First-principles data

Q: What does r2SCAN+rVV10 give for the (011) surface plane of Y3C (space group Immm, No. 71) (top layer half a layer of Y, then Y and C)?
A: The surface relaxation Δz of the outer Y atoms (relative to the slab center, outward positive) is -0.24 Å.

Q: What does r2SCAN+rVV10 with HSE06 band edges give for P-site B (BP) in InP (remark: further charges may be stable)?
A: The acceptor ionization energy (0/-) is 0.11 eV, the (0/-) charge transition level below the CBM is 1.31 eV, the (-/2-) charge transition level above the VBM is 0.77 eV and the (-/2-) charge transition level below the CBM is 0.65 eV.

Task: estimate the HSE06 result for O-site N neighboring O-site Cl (NO–ClO) in β-Ga2O3 (space group C2/m, No. 12) (remark: Cl_O–N_O(+4) may not be converged).
Answer: (4+/2+) charge transition level above the VBM 0.39 eV and (4+/2+) charge transition level below the CBM 3.80 eV

Q: What does r2SCAN+rVV10 give for the (010) surface plane of RbBiSiS4 (space group P2_1/c, No. 14) (top layer half a layer of S, then half a layer of S and S)?
A: The surface relaxation Δz of the outer S atoms (relative to the slab center, outward positive) is -0.13 Å.

Q: What does r2SCAN with HSE06 band edges give for InAlN2 (space group Pmc2_1, No. 26)?
A: The p-type doping limit above the VBM is 0.06 eV and the n-type pinning energy below the conduction band minimum is -1.44 eV.

Task: estimate the r²SCAN result for the (100) surface of Sc3Co2Ge3 (space group Cmcm) (ending in Sc3Co2Ge3 over Sc3Co2Ge3).
Answer: surface relaxation Δz of the outer Co atoms (relative to the slab center, outward positive) -0.04 Å

Q: What does r2SCAN with HSE06 band edges give for a Ga self-interstitial (Ga_i) in Ca3Ga2N4 (space group C2/c, No. 15)?
A: The number of unpaired electrons in the +3 charge state is 0.00, the number of unpaired electrons in the +1 charge state is 0.00, the number of unpaired electrons in the -1 charge state is 0.00, the number of unpaired electrons in the -2 charge state is 1 and the number of unpaired electrons in the -3 charge state is 0.00.

Task: estimate the r²SCAN result for the (001) surface of K2In2B2P4O16(OH)2 (space group P-1) (ending in O over K).
Answer: surface relaxation Δz of the outer O atoms (relative to the slab center, outward positive) 0.06 Å